When the (100) surface of Ca2SeS (space group P-4m2) is calculated with r2SCAN+rVV10, the surface energy is 0.62 J/m^2. We ran r2SCAN+rVV10 on the (100) surface of rock-salt ZrC (space group Fm-3m) and found that its surface energy is 1.98 J/m^2. Experiment gives ZrC (Fm-3m) a mean surface energy of 0.9 J/m². When Ga2Y4O9(001) (space group P21/c) is calculated with DFT (r2SCAN), the surface energy is 1.32 J/m^2. We ran DFT (r2SCAN) on Zn16Si16Sb31P(201) (space group C2) (remark: may be polar) and found that its surface energy is 0.70 J/m^2. When the (110) surface of Pd7Ge (space group Fm-3m) is calculated with RPBE, the surface energy is 1.18 J/m^2. When the (111) surface of cubic Laves phase SrPd2 (space group Fd-3m) is calculated with DFT (r2SCAN), the surface energy is 1.02 J/m^2. We ran DFT (r2SCAN) on Al8In3Sb12As(1-32) (space group P1) and found that its surface energy is 0.51 J/m^2. We ran DFT (r2SCAN) on ZnSc3N(01-12) (space group R-3c) and found that its surface energy is 1.55 J/m^2. We ran DFT (PBEsol) on Co2ZrSi2(105) (space group I4/mmm) (non-spin-polarized) and found that its surface energy is 2.41 J/m^2. We ran DFT (r2SCAN) on ferroelectric NbLiO3(11-23) and found that its surface energy is 1.18 J/m^2. We ran DFT (r2SCAN) on the (10-11) surface of PdBi (space group P63/mmc) and found that its surface energy is 0.77 J/m^2. We ran r2SCAN+rVV10 on Sn2Ti5N3(01-18) (space group R-3m) and found that its surface energy is 1.54 J/m^2. We ran DFT (r2SCAN) on the (10-11) surface of AlZr4N3 (space group P63/mmc) and found that its surface energy is 2.00 J/m^2. We ran DFT (r2SCAN) on Nb3SiC(131) (space group Cmcm) and found that its surface energy is 2.39 J/m^2. We ran r2SCAN+rVV10 on GaCu2Ba(0001) (space group R-3m) and found that its surface energy is 0.91 J/m^2. When the (110) surface of Ca6Ag2Hg (space group Immm) is calculated with DFT (r2SCAN), the surface energy is 0.57 J/m^2. When VMn2Ge(331) (space group Fm-3m) is calculated with DFT (r2SCAN), the surface energy is 1.64 J/m^2. We ran DFT (r2SCAN) on ZrHf5Sr24O36(10-10) (space group P-3) and found that its surface energy is 1.04 J/m^2. When PbPd4As3(112) (space group Imm2) is calculated with DFT (r2SCAN), the surface energy is 0.73 J/m^2. We ran DFT (r2SCAN) on Cu4Er3Ge4(114) (space group Immm) and found that its surface energy is 1.45 J/m^2. We ran DFT (r2SCAN) on SnPdMgLi(111) (space group F-43m) and found that its surface energy is 0.83 J/m^2. We ran DFT (r2SCAN) on CoVSi(013) (space group Pnma) and found that its surface energy is 2.67 J/m^2. We ran DFT (r2SCAN) on ScMg6LiO8(001) (space group P4/mmm) and found that its surface energy is 0.96 J/m^2. When PdNiGe(210) (space group Pnma) (non-spin-polarized) is calculated with DFT (r2SCAN), the surface energy is 1.36 J/m^2.